First-principles data

When rhombohedral La$_5$NS$_4$(11$\bar{2}$0) surface (space group No. 166) (4.0 Å film) is calculated with PBEsol, the near-Fermi-level density of states (DOS, window half-width ≈ 0.2 eV) is 1.004 states/eV per atom. We ran HSE06 on monoclinic Ba$_2$MgO$_3$(001) surface (space group No. 15) (6.2 Å film) and found that its electron affinity χ is 1.28 eV. We ran PBEsol on Ru on the Fe site (Ru$_{\mathrm{Fe}}$) (next to 6 Fe and 2 Mn) in orthorhombic MnFe$_4$Co$_2$ (space group No. 42) (12.5% Ru) and found that its near-Fermi-level density of states (DOS, window half-width ≈ 0.4 eV) is 1.111 states/eV per atom, its spin polarization near E$_F$ is -18.38 %, its M$_{tot}$ per cell is 25.88 μ_B and its max. atomic spin moment m$_s$ is 2.589 μ_B. We ran PBEsol on tetragonal CoNi$_3$Cu$_2$Al$_6$ (space group No. 99) and found that its lattice parameter a is 2.883 Å and its unit cell dimension c is 17.35 Å. We ran PBEsol on a neutral C vacancy in GeSi6C (space group Pmm2) (32-atom cell) and found that its near-Fermi-level density of states (DOS, window half-width ≈ 0.4 eV) is 0.190 states/eV per atom. We ran LDA on Mg2AuAg (space group Fm-3m) and found that its near-Fermi-level density of states (DOS, window half-width ≈ 0.2 eV) is 0.268 states/eV per atom and its mean magnitude of the group velocity on the Fermi surface is 12.96 10⁵ m/s. When cubic ordered PuAs$_{0.25}$P$_{0.75}$ (space group No. 221) is calculated with HSE06, the calculated E$_g$ is 0.00 eV. We ran LDA on rhombohedral CuGeAsS(11$\bar{2}$0) surface (space group No. 160) (7.6 Å film) and found that its ionization potential is 5.17 eV. When Pt substituting for Ta (site 1 of 2) in 6R-TaSe2 (space group R3m) (1 in 8) is calculated with optB88-vdW (remark: doubtful: it includes the strain energy of another functional's geometry), the substitutional energy is 2.00 eV. We ran HSE06+D3(BJ) on a two-dimensional structure of monoclinic TaMo$_2$S$_6$ (space group No. 8) (2 layers) and found that its work function Φ is 6.09 eV. We ran HSE06 on a neutral Si vacancy (V$_{\mathrm{Si}}$) (site 5 of 5) in trigonal TiCo$_2$NiSi$_5$ (space group No. 156) (36-atom cell, from the pure elements) (remark: doubtful: it includes the strain energy of another functional's geometry) and found that its E$_{form}$ is 2.88 eV. We ran r2SCAN on Sr3Ru4Sn4 (space group I-43m) and found that its E$_{form}$ is -0.38 eV/atom.